DFT results

Within r2SCAN+rVV10, Mg3 P4 W1 [C2/c] is found to have a ρ of 4.52 g/cm³, a ΔE vs. competing phases of 298 meV atom⁻¹, an atomization energy per atom of 3.87 eV per atom and a DOS at the Fermi level of 0.11 per eV per atom.
Al1 Ni1 Si2 Sr1 [P4/nmm] was studied in DFT (r2SCAN), where its ρ equals 4.32 g/cm³, its atomization energy per atom equals 4.36 eV per atom and its DOS at the Fermi level equals 0.339 per eV per atom.
Within r2SCAN+rVV10, Bi2 Ir1 O7 [Pc] is found to have a ρ of 8.88 g/cm³, a ΔE vs. competing phases of 58 meV atom⁻¹, an atomization energy per atom of 4.23 eV per atom and a DOS at the Fermi level of 0.11 per eV per atom.
Within DFT (r2SCAN), Nd2 Pb1 Pd1 [C2/c] is found to have a ρ of 8.79 g/cm³, a ΔE vs. competing phases of 23 meV atom⁻¹ and a DOS at the Fermi level of 0.40 per eV per atom.
CaMn2Co5 [P-3m1] was studied in DFT (r2SCAN), where its ρ equals 5.91 g/cm³, its ΔE vs. competing phases equals 28 meV atom⁻¹, its atomization energy per atom equals 4.11 eV per atom and its DOS at the Fermi level equals 0.47 per eV per atom.
Na4AlNH4 [P3m1] was studied in r2SCAN+rVV10, where its ρ equals 1.88 g/cm³, its ΔE vs. competing phases equals 76 meV atom⁻¹ and its atomization energy per atom equals 2.74 eV per atom.
B7 H36 P7 Si6 [R3m] was studied in DFT (r2SCAN), where its ρ equals 0.92 g/cm³, its ΔE vs. competing phases equals 31 meV atom⁻¹ and its atomization energy per atom equals 3.30 eV per atom.
F6 Fe1 Mo1 [Pmn2_1] was studied in r2SCAN+U, where its ρ equals 3.47 g/cm³ and its ΔE vs. competing phases equals 24 meV atom⁻¹.